Compound  Symmetry  Method  Result
Sc3Se4  Cmmm  r2SCAN  optical dielectric constant (real part, 633 nm) 7.2; ε″(633 nm) 0.57
EuCo2Al9  P6/mmm  r2SCAN  Bader partial charge averaged over Eu sites 1.28 e; Bader partial charge averaged over Co sites -5.28 e; Bader partial charge averaged over Al sites 1.03 e
FeRu4Ir3  Pmn21  r2SCAN  dNN(Ru–Ir) 2.64 Å; nearest-neighbour Ru–Ru distance 2.64 Å; dNN(Fe–Ir) 2.65 Å
C10H22N2O  C2/c  r2SCAN+rVV10  energy separation ΔE to the next valence band 0.00 eV